First-principles data

Hf3CoIn in P21/m, #11
functional: r²SCAN
colour CIELAB (L*): 77
colour CIELAB (a*): 2
colour CIELAB (b*): -1
colour CIELAB (C*): 2